DFT results

Compound	Symmetry	Theory	Remark	E_f [eV/atom]
ZnHgAsI	P3m1	revPBE+D3(BJ)	doubtful: it includes the strain energy of another functional's geometry	-0.21